DFT results

r2SCAN+rVV10 gives a C atom (bonded to 2 F, and to O and Hf of the surface) of intact adsorbed CF2 on OH-terminated amorphous HfO2 (6.7 OH nm⁻²) (adsorbed at a surface density of 0.84 × 10¹⁴ per cm²) (remark: one small patch, and a learned potential made the glass; partly dissociated, with a bond stretched by over 18%; at best metastable, as a reacted form is lower; a bond of the surface opens) a shortest C–F bond length of 1.36 Å, a distance from C to its farthest bonded F neighbor of 1.54 Å, an interatomic distance of the C-O bond (adsorbate to substrate) of 1.35 Å, an interatomic distance of the C-Hf bond (adsorbate to substrate) of 2.34 Å and a vertical offset Δz from the highest non-H atom of the pre-adsorption surface of -1.9 Å.